Calculated properties

| crystal | space group | experiment | method | bulk modulus B0 [GPa] |
|---|---|---|---|---|
| hcp elemental magnesium | No. 194 | bulk modulus 35.4 GPa (hcp, polycrystal) | optB86b-vdW | 36 |